Crystal & Symmetry & Case & Theory & Remark & Result \\
\hline
Co$_{12}$Nb$_{2}$P$_{7}$ & P$\bar{6}$ & double counting: fixed, kelvin: 600 & r2SCAN+DMFT at 600 K with a fixed double counting & - & magnetic-ion contribution to the states at the poorer edge of the DMFT gap (0 if there is no gap or a wide band sets it) 0.00 % \\
K$_{2}$Te$_{3}$ & Pnma & (101) surface & r2SCAN+rVV10 & - & surface energy per unit area 0.3 J m⁻² \\
Ba$_{2}$BiNbO$_{6}$ & R$\bar{3}$ & - & an optimally tuned hybrid (PBE-based, with a spin-orbit correction) & - & offset of the lowest direct gap above the band gap, calculated with the optimally tuned hybrid 0.03 eV \\
BaO$_{3}$Zn$_{2}$ & Cmc2$_{1}$ & - & r2SCAN & - & E$_{form}$ -2.0 eV per atom \\
ZnMo2Re2S8 & Imm2 & (110) surface & the study of adsorption in HSE06+D4 (starting from r2SCAN+rVV10's structures) & - & energy change on hydrogen adsorption using the HSE06 hybrid functional with Grimme's D4 dispersion 0.12 eV \\
Bi$_{2}$Pb$_{3}$Se$_{4}$Te$_{2}$ & R$\bar{3}$m & - & r2SCAN+rVV10 & - & bulk elastic modulus 38 GPa \\
Sr10O(PO4)6 & P3 & (10-11) surface & r2SCAN & - & surface energy per unit area 0.8 J m⁻² \\
Ba$_{3}$InO & Pm$\bar{3}$m & - & r2SCAN & - & ρ 5.38 g cm⁻³; energy relative to competing phases -24 meV/atom; cohesive energy 3.67 eV per atom; electronic density of states at the Fermi level N(E$_{F}$) 0.68 per eV per atom \\
AuLa$_{4}$Te$_{3}$ & Pm$\bar{3}$m & neutral La vacancy (VLa) & r2SCAN+rVV10 & - & total magnetic moment change ΔM upon vacancy formation 0.00 Bohr magnetons \\
LiLa20Ag3S32 & I-4 & - & r2SCANh & - & volume per atom 24 Å^3/atom \\
Au$_{5}$LaZn & Pnma & - & r2SCAN & - & ρ 14.35 g cm⁻³; energy relative to competing phases 5 meV/atom; cohesive energy 3.73 eV per atom; electronic density of states at the Fermi level N(E$_{F}$) 0.34 per eV per atom \\
chalcopyrite As$_{2}$CdSi & - & (102) surface & r2SCAN & on (102), next to As and Si & DFT-r2SCAN energy of side-by-side H$_{2}$ dissociation products -1.03 eV \\